First-principles data

Within r2SCAN+rVV10, zinc blende GaN with Sr on 4.17% of the cation sites and Zr on 4.17% of the cation sites (stress-free, one quasi-random Ga44Sr2Zr2N48 cell) (remark: not checked against measurements) is found to have an energy relative to the wurtzite phase of 37.8 meV per formula unit.

Within DLPNO-CCSD(T)/CBS//B3LYP-D4 plus ωB97M-V/SMD solvation, aqueous Ga-P scission with HF as the etching species (Ga(OH)<sub>2</sub>(H<sub>2</sub>O)-PH<sub>2</sub> cluster for GaP) (adduct-free direct pathway, 1 M etchant, 3 added explicit waters) (remark: this method missed its lab check; the metal has fewer neighbors than in many solids, so may react far more easily than its film; the metal may hold too few waters; ωB97M-V's barriers on metals are below measured ones) is found to have a Gibbs energy barrier at 25 °C (largest rise from the reactants or any minimum reached first, even off the path) of 75.0 kJ/mol and a log10 of the Eyring rate per bond in s⁻¹ (25 °C, 1 mol/L of etchant) of -0.3.

the reaction Ni(dmap)2* → Ni(dmap)* + dmap* on Ni/Si-terminated NiSi(010) (axes b < a < c) (dmap: 1-dimethylamino-2-propoxide) was studied in rev-vdW-DF2, where its Ni-O distance in the transition state (breaking bond) equals 2.22 Å, its magnitude of the transition state's imaginary frequency (rigid slab) equals 59 cm-1, its net Bader charge on the adsorbate in the transition state equals -1.18 e and its zero-point correction to the forward barrier equals -0.01 eV.

Within DD-PBE0 on HSE06 geometries, a Fe–Al defect pair (FeGa–AlGa) in wurtzite GaN [P6<sub>3</sub>mc] (charge 0, spin 5/2, about C1 symmetry, nucleus: Ga with 4 N at 1.94 to 1.95 Å, 3.18 Å from the atom with the most spin, the higher in isotropic coupling's size of 2 such) (remark: the isotropic part lacks core polarization) is found to have an isotropic ⁶⁹Ga hyperfine coupling a of 7.28 MHz and an axial ⁶⁹Ga hyperfine coupling b (A∥ = a + 2b) of 0.99 MHz.

Within r2SCAN+rVV10, the band of the rock of CH3 bonded to N (mixed with the antisymmetric N-C stretch of CH3 bonded to N; the lower in wavenumber of 2 such; 10 modes per cell) at the reacting site after the step N-H* + Hf(NMe2)4 → N-Hf(NMe2)3* + HNMe2 on β-Si<sub>3</sub>N<sub>4</sub>(0001) covered with NH<sub>2</sub> (6.0 nm⁻²) and NH (6.0 nm⁻²) (cell area 1.5 nm²) (remark: not checked against measurements; the product may have lower forms) is found to have an infrared intensity (per cell, field normal to the surface) of 5.5 km/mol.

the reaction Ru(C6H6)(tmm)(g) + 4 CH3CH(CH3)OH(g) → Ru(s) + 4 CH3C(CH2)OH(g) + 5 C2H4(g) (tmm: trimethylenemethane) was studied in r2SCAN+rVV10//rev-vdW-DF2 (remark: this method missed its lab check, putting depositions too far uphill), where its electronic reaction energy equals 4.85 eV, its reaction free energy with each gas at 1 bar (200 °C) equals 1.07 eV, its reaction free energy with each gas at 1 bar (300 °C) equals 0.36 eV and its reaction free energy with each gas at 1 bar (400 °C) equals -0.33 eV.

near-interface N_O plus H in an a-Al<sub>2</sub>O<sub>3</sub>/a-InGaZn<sub>4</sub>O<sub>7</sub> stack (a-InGaZn<sub>4</sub>O<sub>7</sub> side of interface 1, d = 6.4 Å) was studied in HSE06 (remark: one site in one model; a nearby site is lower; a lower state of another sort isn't counted; includes a wider rearrangement of the stack; not checked against measurements), where its binding energy (positive if bound) relative to interstitial H 6.9 Å into the amorphous InGaZn4O7 (Fermi level at mid-gap of amorphous InGaZn4O7) equals -0.52 eV.

One impact of a neutral 25 eV Ar atom on single layer of MoS<sub>2</sub> (0° incidence, targeted 0.1 Å from the highest atom, which is S, passing 0.10 Å from S level with the top and 1.73 Å from Mo 1.6 Å under the top, 0 K slab, when the force on the projectile peaks) was studied in RPBE on r2SCAN geometries (remark: not checked against measurements; one trajectory, not a mean), where its potential energy (relative to the slab at rest and the projectile far away) equals 12.88 eV.

An In atom (neighbours O at 2.06, 2.13, 2.20 and 2.21 Å; H at 1.77 Å; nearest metal Zn at 3.24 Å; 1.77 Å from the defect) at an O vacancy holding two H (charge +2; as one H on metal and a hydroxyl; the missing O was bonded to 4 In; nearest metals In at 2.1 Å, In at 2.3 Å, In at 2.3 Å, In at 2.7 Å and Zn at 3.7 Å) in amorphous In-Zn-O with In:Zn = 2:1 was studied in HSE06 ΔSCF on r2SCAN geometries (remark: not checked against measurements; a learned potential made the glass; without the cell's charged background, about 0.2 eV higher per unit of positive charge), where its core-level In 3d binding-energy shift (relative to its element's mean in the defect-free film) equals 0.13 eV.

A Sn–Se defect pair (SnSi–SeSi) in diamond cubic Si (charge +1, spin 1/2, about C3v symmetry, nucleus: Si with 4 Si at 2.35 to 2.36 Å, 3.7 Å from the atom with the most spin, mean of 6 alike) was studied in HSE06 (remark: probably depends on the cell's size; the isotropic part lacks core polarization), where its principal ²⁹Si hyperfine value (smallest in size) equals -12.4 MHz, its principal ²⁹Si hyperfine value (middle in size) equals -13.3 MHz and its principal ²⁹Si hyperfine value (largest in size) equals -15.2 MHz.

adsorbed N(CH<sub>3</sub>)<sub>2</sub> on the Mo–Si-terminated t-MoSi<sub>2</sub>(110) surface (t = tetragonal) was studied in RPBE//rev-vdW-DF2 (remark: the same calculation in rev-vdW-DF2 missed its lab check), where its formation energy (against CH4(g), NH3(g) and H2(g)) equals 2.19 eV.

Mo migration by the vacancy mechanism in ScAl [Pm-3m] (starting from Mo on Sc's site and a vacancy of Sc, whose lowest pair has Mo moved to Al's site, rich limits set by the pure elements or spontaneous vacancies, ignoring other compounds) was studied in optB86b-vdW on r2SCAN geometries (remark: the same calculation in r2SCAN missed its lab check; the whole cell distorts, so it may depend on the cell's size; diffusion in real samples may be far faster), where its activation energy of diffusion with equilibrium vacancies (Sc-rich) equals 2.46 eV and its activation energy of diffusion with equilibrium vacancies (Al-rich) equals 1.51 eV.

Within harmonic transition-state theory on rev-vdW-DF2, the reaction SiCl4* → SiCl3* + Cl* on Sc/Si-terminated ScSi(010) (axes c < a < b) (remark: this method missed its lab check on barriers; it probably has a faster way to split; no saddle, as the path falls straight to the products; a reactant or product has no intact minimum) is found to have a log10 of the backward rate constant in s⁻¹ (300 °C, per site at unit coverages) of -20.5.

A surface O atom (bonded to Si, and to Al of the adsorbate; 0.5 Å below the adsorbate-free surface's top heavy atom) beside the adsorbed product of the step O-H* + AlMe3 → O-AlMe2* + CH4 on dried amorphous SiO2, with strained, exposed Si and 1.4 free OH per nm² (coverage 0.69 per nm²) was studied in PBEsol ΔSCF on r2SCAN+rVV10 geometries (remark: its lab check passed, but had no case like this; one small patch, and a learned potential made the glass; the surface is metastable, as it has a lower form; the product may have lower forms), where its core-level O 1s binding energy (from the vacuum level of the adsorbate-free surface, calibrated to one measured line) equals 536.67 eV and its core-level O 1s binding-energy shift (relative to the substrate's own line) equals -1.51 eV.

CH<sub>3</sub>C* → CH<sub>3</sub>* + C* on Al-terminated NiAl(100) was studied in rev-vdW-DF2, where its C-C distance in the transition state (breaking bond) equals 2.12 Å, its magnitude of the transition state's imaginary frequency (rigid slab) equals 473 cm-1, its net Bader charge on the adsorbate in the transition state equals -2.48 e and its zero-point correction to the forward barrier equals -0.09 eV.

Ta on Hf's site next to interstitial H in HfO2 [Pca21] (charge -3, spin 1/2, about C1 symmetry, nucleus: O with 3 Hf at 2.04 to 2.61 Å and 1 Ta at 2.11 Å, 2.11 Å from the atom with the most spin) was studied in PBEsol on HSE06 geometries (remark: the electron may be partly the host's own; the sign means little, as η is near 1), where its quadrupole coupling eQVzz/h of ¹⁷O equals 1.45 MHz.

Within r2SCAN+rVV10//rev-vdW-DF2, the surface step H<sub>2</sub>O* + Cl* → HCl* + OH* on an Ir(111) slab carrying 7.8 preadsorbed Cl atoms per nm² (surface cell area 1.03 nm²) (remark: the same calculation in rev-vdW-DF2 missed its lab check on clean surfaces' barriers; the barrier may be too high, as the path starts above the reactants' lowest state; the search may have missed a lower arrangement of the layer; it binds differently on the clean surface) is found to have an energy of the transition state less that on the clean surface, both relative to the gas of 0.55 eV.

Within r2SCAN, vacancy-mediated Ir diffusion in CuAl<sub>2</sub> [I4/mcm] (starting from Ir_Al + V_Al, lowest-energy pair with Ir moved to the Cu site) is found to have a magnetic moment of Ir (at the transition state) of 0 μB, a relaxation volume (at the transition state) of -10.9 Å³, a shortest Ir-Al distance (at the transition state) of 2.41 Å and a shortest Ir-Cu distance (at the transition state) of 2.51 Å.

Within r2SCAN, an O atom (bonded to 3 In; 3.75 Å from the defect) at interstitial H (charge -1; as a hydroxyl; nearest metals Ga at 2.4 Å, In at 2.5 Å, In at 2.7 Å, In at 2.9 Å and In at 3.0 Å) in amorphous In-Ga-O with In:Ga = 2:1 (remark: not checked against measurements; a learned potential made the glass; the structure isn't a minimum in HSE06; it may ionize in a larger cell; metals trap two of the electrons, and in HSE06 such forms are almost never as stable as charge +1; without the cell's charged background, about 0.2 eV higher per unit of positive charge; with the core hole its sign may differ) is found to have an initial-state O 1s binding-energy shift (relative to its element's mean in the defect-free film) of -0.58 eV and an initial-state O 1s binding-energy shift (relative to the same atom without the defect) of -0.28 eV.

an O vacancy with added 2 F near the interface of HfO2 on GaN(0001) (0.8 Å into the amorphous HfO2 from interface 1, the Ga face, (0001), of GaN against HfO2) was studied in HISS (remark: one site in one model; includes a wider rearrangement of the stack; a lower structure may be missing; not checked against measurements), where its passivation reaction energy (negative if exothermic) exchanging atoms with F2 molecules (Fermi level at mid-gap of GaN) equals -8.86 eV and its passivation reaction energy (negative if exothermic) from 2 HF, releasing H2 (Fermi level at mid-gap of GaN) equals -2.77 eV.

An ordered monolayer of the carboxylic acid C3H6O2 (R-COOH → RCOO* + ½ H2, R = ethyl) on clean Rh(111) (surface density 4.02 molecules per nm², 1 in each cell) was studied in r2SCAN+rVV10 on rev-vdW-DF2 geometries (remark: this kind of calculation missed its lab check; such changes were mostly too negative), where its change in work function on coating equals -1.51 eV.

the gas-phase dissociative electron attachment e⁻ + Se(OiPr)2 → Se(OiPr)⁻ + OiPr was studied in PBE0-D3(BJ)//ωB97X-D3(BJ) (remark: not checked against measurements), where its thermochemical threshold energy at 0 K equals 0.61 eV.

an intermediate of the gas-phase ligand exchange Ir(acac)(cod) + BCl3 → Ir(cod)Cl + BCl2OC(CH3)(CHC(CH3)(O)) (singlet, with both the old and the new bonds; acac: acetylacetonate, cod: 1,5-cyclooctadiene) was studied in ωB97X-D3(BJ), where its entropy at 298 K and 1 bar relative to the separated reactants equals -179.0 J/(mol K) and its total Hirshfeld charge on the first reactant's atoms equals 0.30 e.

A F–Ti defect pair (F<sub>i</sub>–Ti<sub>Si</sub>) in 4H-SiC (4H polytype, charge -1, on the Si site with 4 C at 1.89 to 1.90 Å, atom: F with 2 Si at 1.88 Å, 1 Ti at 1.92 Å and 6 C at 2.26 to 2.34 Å, part of the defect) was studied in r2SCAN, where its Bader charge of F (ground state) equals -0.90 e.

A hydroxyl's H at interstitial H (charge +1) in amorphous In-Zn-O with In:Zn = 5:1 was studied in HSE06 on r2SCAN geometries (remark: such values missed their lab check, which had only other elements; a learned potential made the glass; some sites include a lasting rearrangement of the glass), where its size of the quadrupole coupling C_Q of ²H (mean over 28 sites) equals 0.230 MHz, its size of the quadrupole coupling C_Q of ²H (lowest of 28 sites) equals 0.138 MHz, its size of the quadrupole coupling C_Q of ²H (highest of 28 sites) equals 0.309 MHz, its scatter (1σ) of the size of the quadrupole coupling C_Q of ²H (over 28 sites) equals 0.048 MHz, its size of the quadrupole coupling C_Q of ²H (mean over the 6 sites where its O is bonded to 2 In and 1 Zn) equals 0.240 MHz and its size of the quadrupole coupling C_Q of ²H (mean over the 17 sites where its O is bonded to 3 In) equals 0.224 MHz.

Within r2SCAN on HSE06 geometries, an Y–Al defect pair (YZr–AlZr) in ordered Hf<sub>0.5</sub>Zr<sub>0.5</sub>O<sub>2</sub> [Pc] (polar orthorhombic phase, Hf and Zr in alternate (001) planes, charge -1, spin 1/2, about C1 symmetry, nucleus: Hf with 7 O at 2.03 to 2.30 Å, 2.3 Å from the atom with the most spin) (remark: this charge is never the stable one; the isotropic part lacks core polarization) is found to have an isotropic ¹⁷⁷Hf hyperfine coupling a of -9.66 MHz and an axial ¹⁷⁷Hf hyperfine coupling b (A∥ = a + 2b) of -0.24 MHz.

Within r2SCAN, brittle cleavage parallel to the (111) crystallographic plane of IrAl [Pm-3m] (cleaved between atomic layers 0.86 Å apart, one surface Al-terminated and the other Ir-terminated) (remark: r2SCAN probably overstates the clean faces' magnetism) is found to have a rigid separation energy (at a rigid opening of 0.15 Å) of 0.162 J/m², a rigid separation energy (at a rigid opening of 0.3 Å) of 0.544 J/m², a rigid separation energy (at a rigid opening of 0.45 Å) of 1.031 J/m², a rigid separation energy (at a rigid opening of 0.6 Å) of 1.551 J/m², a rigid separation energy (at a rigid opening of 0.8 Å) of 2.234 J/m² and a rigid separation energy (at a rigid opening of 1.05 Å) of 3.007 J/m².

a single Co adatom on diamond(111), with one H on each top C atom was studied in rev-vdW-DF2 (remark: the same calculation in r2SCAN+rVV10 missed its lab check on metal adatoms; it has partly or wholly broken a bond of the surface), where its adsorption energy from the free atom (negative if bound) equals -0.701 eV.

A Si dangling bond (backed by three Si, a model of the Pb1 centre) with Sb in place of the Si near the interface of Si<sub>4</sub>O<sub>5</sub>N<sub>2</sub> on a Si(001) substrate (z = 1.1 Å into Si, with z = 0 at interface 2) was studied in HSE06 (remark: one site in one model), where its net spin moment (charge state +1) equals 1 μB, its length of the Sb atom's shortest bond, to Si (charge state +1) equals 2.518 Å, its intrinsic atomic orbital (IAO) charge of the Sb atom (charge state +1) equals 0.15 e and its largest Hirshfeld spin of one atom, on Sb (charge state +1) equals 0.59 μB.

Within ωB97X-D3(BJ), the gas-phase conversion of GeCl<sub>2</sub>(NH<sub>2</sub>)<sub>2</sub> to GeCl(NH<sub>2</sub>)<sub>3</sub> via protonolysis by NH<sub>3</sub> with release of HCl is found to have a Ge-Cl distance (reacting bond in the first reactant) of 2.14 Å, a Ge-Cl Mayer bond order (reacting bond in the first reactant) of 1.05, a Hirshfeld charge on the Ge in the first reactant of 0.49 e, a H-N distance (reacting bond in the second reactant) of 1.01 Å and a H-N Mayer bond order (reacting bond in the second reactant) of 1.00.

Within r2SCAN + T-matrix and Boltzmann transport, an interstitial O atom (O<sub>i</sub>) in AlSb [F-43m] (electrically neutral, 1x10^20 defects/cc) (remark: this method missed its lab check; rough, as an atom is too loosely held to be harmonic) is found to have a mean phonon-defect scattering rate (0.5 THz) of 0.035 ns⁻¹, a mean phonon-defect scattering rate (1 THz) of 2.0 ns⁻¹, a mean phonon-defect scattering rate (1.5 THz) of 48 ns⁻¹, a mean phonon-defect scattering rate (2 THz) of 44 ns⁻¹ and a mean phonon-defect scattering rate (3 THz) of 43 ns⁻¹.

tin-doped Hf<sub>0.5</sub>Zr<sub>0.5</sub>O<sub>2</sub>, monoclinic P21/c polymorph, 6.25% cation-site doping (on a (111) polar-phase template at -2% epitaxial strain, in its own energetically favored orientation, one Hf<sub>15</sub>Zr<sub>15</sub>Sn<sub>2</sub>O<sub>64</sub> quasirandom configuration) was studied in r2SCAN+rVV10 (remark: not checked against measurements; the monoclinic phase is strongly distorted), where its energy relative to the polar Pca21 film equals 1.2 meV per formula unit.